DFT results

Task: estimate the evGW0@r2SCAN result for Al3InCd2O8 (space group #166) (on the lattice of Zn2InAl3O8).
Answer: theoretical band gap 4.6 eV

Task: estimate the DFT (r2SCAN) result for CoTaO3 (space group R-3).
Answer: lowest zone-centre optic mode frequency (negative when imaginary) 88.80 cm^-1

Q: What does SevenNet-0 (machine-learned potential) give for LiAuP2 (space group C2/m)?
A: The V/N is 21 A^3/atom.

Q: What does DFT (LDA) give for TiSi2-type Al2Ru (-0.75% uniaxial strain along [010])?
A: The lowest zone-centre optic mode frequency (negative when imaginary) is 134.1 cm^-1.

Task: estimate the LAK result for AlScYN3 (space group #156) (+2% uniaxial strain along [0001]).
Answer: V/N 12 A^3/atom

Task: estimate the DFT (r2SCAN) result for YSc2Ga2N5 (space group I4/mmm) (on the lattice of YSc2In2N5).
Answer: average nearest-neighbor distance 2.182 angstrom and mean Ga-site bond distance (CN = 6) 2.325 angstrom

Task: estimate the SevenNet-0 (machine-learned potential) result for LaAg2InO4 (space group P-3m1).
Answer: ΔHf -1.6 eV atom⁻¹

Q: What does DFT (r2SCAN) give for Nb2Ni2GeSi (space group P4mm)?
A: The V/N is 14 A^3/atom.

Q: What does SOGGA11 give for In3Na3Se4S2 (space group #12)?
A: The theoretical band gap is 2.0 eV.

Q: What does TASK give for CsAgS (space group P4/nmm)?
A: The theoretical band gap is 2.5 eV.

Task: estimate the SevenNet-l3i5 (machine-learned potential) result for BAl3P3As (space group #156).
Answer: V/N 19 A^3/atom

Q: What does PET-OMat-S (machine-learned potential) give for CdBe2S2Se (space group Imm2)?
A: The ΔHf is -0.8 eV atom⁻¹.